AuCuY2 (P2_1/m) was studied in r2SCAN, where its bulk modulus equals 78 GPa.
B2LaRh3 (P6/mmm) was studied in r2SCAN, where its shear modulus equals 98 GPa and its Young's modulus equals 253 GPa.